{"formula": "Ru(COD)(CO)3/CH3CH(CH3)OH thermal ALD process for Ru on Ru(0001)", "case": "doses: 10 Pa for 2 s then 100 Pa for 10 s, with 5 s purges, cod: 1,5-cyclooctadiene", "xc": "a mean-field microkinetic model on RPBE//rev-vdW-DF2 (worse than guessing on published processes)", "remark": "this model missed its lab check; the model has no sink for the precursor's carbon, so any that stays limits growth; no growth of Ru, with solid C favoured; that may be false, as this functional puts deposition too far uphill", "net growth per cycle (GPC) of Ru at 100 °C [atoms/nm²]": 0.00, "net growth per cycle (GPC) of Ru at 200 °C [atoms/nm²]": 0.00, "net growth per cycle (GPC) of Ru at 300 °C [atoms/nm²]": 0.00, "net growth per cycle (GPC) of Ru at 400 °C [atoms/nm²]": 0.00}
{"formula": "gas-phase reaction GeMe3(OtBu) → GeMe3 + OtBu", "xc": "a collision-limit estimate on CCSD(T)//PBE0-D3(BJ)", "remark": "not checked against measurements", "log10 of an upper bound on the high-pressure rate constant in s⁻¹ at 200 °C": -24.8, "log10 of an upper bound on the high-pressure rate constant in s⁻¹ at 300 °C": -17.0, "log10 of an upper bound on the high-pressure rate constant in s⁻¹ at 400 °C": -11.6}
{"formula": "gaseous OsH3⁻", "case": "triplet, anion of: osmium trihydride", "xc": "B2GP-PLYP-D3(BJ)//ωB97X-D3(BJ)", "remark": "a ground state's spin is unsure", "ΔE(triplet → singlet) excluding zero-point energy [eV]": -0.03, "quintet-state electronic energy with respect to the triplet state [eV]": 0.47}
{"formula": "homogeneous gas-phase protolytic reaction between WF6 and CH3OH producing W(CH3O)F5 and HF", "xc": "CCSD(T)//ωB97X-D3(BJ)", "remark": "the same calculation in ωB97M-V missed its lab check on activation energies; its basis overbinds saddles with such heavy atoms, so the barrier is probably too low", "ΔH‡(298 K) relative to separated reactants on the singlet surface [kJ/mol]": 48.2}